Crystal	Space group	Theory	Remark	Result
FePS	#14	r2SCAN+SOC	The undoped crystal's own electrons and holes change the coefficient by 10 μV/K or more up to 10¹⁹ per cm³ at 600 K and up to 10²⁰ at 900 K, and the second set's often at heavier doping and lower temperature too. Those values, of which some even have their sign reversed, hang on the gap, and on giving electrons and holes the same relaxation time. r2SCAN usually makes a gap too narrow	intrinsic S(600 K) along the σ_max axis -258 uV/K; intrinsic S(900 K) along the σ_max axis -203 uV/K; Seebeck coeff. (intrinsic, 2nd most conductive direction, 600 K) 318 uV/K; Seebeck coeff. (intrinsic, 2nd most conductive direction, 900 K) 193 uV/K; Seebeck coefficient S of the undoped material at 600 K along the principal axis of lowest conductivity -177 uV/K; Seebeck coefficient S of the undoped material at 900 K along the principal axis of lowest conductivity -197 uV/K
Al2SrSi2	#164	r2SCAN+SOC	The undoped crystal's own electrons and holes change the coefficient by 10 μV/K or more up to 10²⁰ per cm³ at 300 K, up to 10²⁰ at 600 K and up to 10²¹ at 900 K, and the second set's often at heavier doping and lower temperature too. Those values, of which some even have their sign reversed, hang on the overlap, and on giving electrons and holes the same relaxation time. r2SCAN can close a real gap. HSE06 gives these bands no gap	S_a (undoped, 300 K) -41 uV/K; S_a (undoped, 600 K) -64 uV/K; S_a (undoped, 900 K) -74 uV/K; intrinsic c-axis thermopower at 300 K 12 uV/K; intrinsic c-axis thermopower at 600 K 31 uV/K; intrinsic c-axis thermopower at 900 K 42 uV/K
triclinic Bi2Rh	-	r2SCAN+SOC	The undoped crystal's own electrons and holes change the coefficient by 10 μV/K or more up to 10²¹ per cm³ at 300 K, up to 10²¹ at 600 K and up to 10²¹ at 900 K, and the second set's often at heavier doping and lower temperature too. Those values hang on the overlap, and on giving electrons and holes the same relaxation time. HSE06 gives these bands no gap	intrinsic S(300 K) along the σ_max axis -10 uV/K; intrinsic S(600 K) along the σ_max axis -20 uV/K; intrinsic S(900 K) along the σ_max axis -26 uV/K; Seebeck coeff. (intrinsic, 2nd most conductive direction, 300 K) 23 uV/K; Seebeck coeff. (intrinsic, 2nd most conductive direction, 600 K) 46 uV/K; Seebeck coeff. (intrinsic, 2nd most conductive direction, 900 K) 61 uV/K
Cu2Te2Se5	#12	r2SCAN+SOC	The undoped crystal's own electrons and holes change the coefficient by 10 μV/K or more up to 10²¹ per cm³ at 300 K, up to 10²¹ at 600 K and up to 10²¹ at 900 K, and the second set's often at heavier doping and lower temperature too. Those values hang on the overlap, and on giving electrons and holes the same relaxation time. r2SCAN can close a real gap	intrinsic S(300 K) along the σ_max axis -6 uV/K; intrinsic S(600 K) along the σ_max axis -24 uV/K; intrinsic S(900 K) along the σ_max axis -31 uV/K; Seebeck coeff. (intrinsic, 2nd most conductive direction, 300 K) 66 uV/K; Seebeck coeff. (intrinsic, 2nd most conductive direction, 600 K) 82 uV/K; Seebeck coeff. (intrinsic, 2nd most conductive direction, 900 K) 86 uV/K
indium(II) oxide	#139	HSE06+SOC	-	S_a (undoped, 900 K) -833 uV/K; intrinsic c-axis thermopower at 900 K -99 uV/K
ZrInCuS3	#63	HSE06+SOC	-	S_a (undoped, 600 K) -710 uV/K; S_a (undoped, 900 K) -483 uV/K; intrinsic S_bb(600 K) 978 uV/K; intrinsic S_bb(900 K) 698 uV/K; intrinsic c-axis thermopower at 600 K 856 uV/K; intrinsic c-axis thermopower at 900 K 634 uV/K
Hf2N2S	#164	HSE06+SOC	-	intrinsic S at 900 K -126 uV/K
Bi3AsS6	P21/m	r2SCAN+SOC	The undoped crystal's own electrons and holes change the coefficient by 10 μV/K or more up to 10¹⁸ per cm³ at 600 K and up to 10²⁰ at 900 K, and the second set's often at heavier doping and lower temperature too. Those values, of which some even have their sign reversed, hang on the gap, and on giving electrons and holes the same relaxation time. r2SCAN usually makes a gap too narrow. HSE06 gives these bands a gap of 0.95 eV	intrinsic S(600 K) along the σ_max axis -433 uV/K; intrinsic S(900 K) along the σ_max axis -294 uV/K; Seebeck coeff. (intrinsic, 2nd most conductive direction, 600 K) -184 uV/K; Seebeck coeff. (intrinsic, 2nd most conductive direction, 900 K) -103 uV/K; Seebeck coefficient S of the undoped material at 600 K along the principal axis of lowest conductivity 24 uV/K; Seebeck coefficient S of the undoped material at 900 K along the principal axis of lowest conductivity 67 uV/K